Q: What does PBEsol give for MgZn2CdO4 [Pm]?
A: The speed of sound (longitudinal, polycrystalline) is 5.640 km/s, the isotropic aggregate V_S is 2.482 km/s and the θ_D from the mean sound velocity is 356.0 K.